DFT results

N on O's site in amorphous InGaZnO4, at an O site originally bonded to Ga at 1.93 Å, Zn at 1.95 Å, Ga at 1.97 Å by hybrid DFT (HSE06) (remark: a learned potential made the glass; not checked against measurements, and a related check on crystals missed; a single hole may be bound too weakly; one site in one model; includes a lasting rearrangement of the glass) => transition level ε(0/+1) measured down from the CBM 0.96 eV, transition level ε(0/+1) measured from the VBM 1.70 eV